{"compound": "oxygen-vacancy–nitrogen complex near the interface of an amorphous Al₂O₃ film on amorphous InGaZn₄O₇", "system": "6.4 Å into the a-InGaZn₄O₇ from interface 1", "method": "TASK", "remark": "one site in one model; the glass itself may hold the carrier; includes a wider rearrangement of the stack; the same calculation in HSE06 missed its lab check", "transition level above valence band of amorphous InGaZn4O7 (+3/+2) [eV]": 0.65, "transition level above valence band of amorphous InGaZn4O7 (+2/+1) [eV]": 0.59, "transition level above valence band of amorphous InGaZn4O7 (+2/-1) [eV]": 0.49, "transition level above valence band of amorphous InGaZn4O7 (+1/-1) [eV]": 0.44}